Computed values

crystal  symmetry  system  method  remark  result
InAl₃B₂P₆  P3m1  lead dopant on an aluminum site (site 1 of 3), substitution level 1/9  SevenNet-0 (machine-learned potential)  -  substitution energy 2.76 eV
Ba₂IrAu  R3m  -  optPBE-vdW  -  density of states within about 0.4 eV of the Fermi level 0.756 states/eV per atom
Ir₃Pt  I4/mmm  (100) slab, 3.8 Å thick  GGA-PBEsol  -  work function 5.84 eV
full-Heusler MnCo₂Sn  -  germanium dopant on a cobalt site, substitution level 1/16  r2SCAN+rVV10  -  density of states within about 0.4 eV of the Fermi level 0.358 states/eV per atom; spin polarisation near the Fermi level 17.52 %; net spin moment of the cell 45.06 μB; largest spin moment on one atom 3.580 μB
Hf₃TaSiC  Aem2  -  r²SCAN  -  volume 16.0 Å³/atom
Ga₃NP₂  Imm2  (010) slab, 5.5 Å thick  HSE  -  electron affinity 4.67 eV
Sc₄SnGeN  Cmcm  -  DFT-LDA  doubtful: it includes the strain energy of another functional's geometry  formation energy -1.24 eV/atom
AuAg4Sn  -  (010) film, about 9 Å thick (on the ordered crystal's own axes)  GGA-PBEsol  -  density of states within about 0.2 eV of the Fermi level 0.355 states/eV per atom